First-principles data

Q: What does RPBE give for a single S atom adsorbed on clean ZrN(100) (remark: not checked against measurements; the program warned about an electronic state)?
A: The adsorption energy from the free atom (negative if bound) is -4.403 eV.

Task: estimate the r2SCAN+rVV10 result for an individual aluminum adatom on the surface of monolayer 1T-PtS2 (remark: this method missed its lab check on metal adatoms; the adatom is metastable, as it's lower once it enters or rearranges the surface).
Answer: adsorption energy from the free atom (negative if bound) -2.380 eV

Task: estimate the GGA-PBEsol result for a single gallium atom on the (111) face of copper (remark: the same calculation in r2SCAN+rVV10 missed its lab check on metal adatoms).
Answer: adsorption energy from the free atom (negative if bound) -3.064 eV

Q: What does HSE06+D3(BJ)//r2SCAN+rVV10 give for a single Fe adatom on bare MgO(100) (remark: the same calculation in r2SCAN+rVV10 missed its lab check on metal adatoms)?
A: The adsorption energy from the free atom (negative if bound) is -1.441 eV.

Task: estimate the RPBE result for a single Nb adatom on H/Ru(0001) (θ_H = 1 ML in fcc hollows) (remark: the same calculation in r2SCAN+rVV10 missed its lab check on metal adatoms; the adatom is metastable, as it's lower once it enters or rearranges the surface).
Answer: adsorption energy from the free atom (negative if bound) -4.396 eV

Q: What does RPBE give for a single silicon atom on the (0001) face of hafnium (remark: not checked against measurements; the slab's magnetism may be an artefact)?
A: The adsorption energy from the free atom (negative if bound) is -4.640 eV.

Task: estimate the r2SCAN+rVV10 result for one Co adatom on 0.25 ML N/Pt(111) (remark: this method missed its lab check on metal adatoms; the program warned about an electronic state; the added element's arrangement is assumed).
Answer: adsorption energy from the free atom (negative if bound) -3.919 eV

Task: estimate the RPBE result for a single Sb atom adsorbed on clean NiAl(110) (remark: not checked against measurements).
Answer: adsorption energy from the free atom (negative if bound) -2.983 eV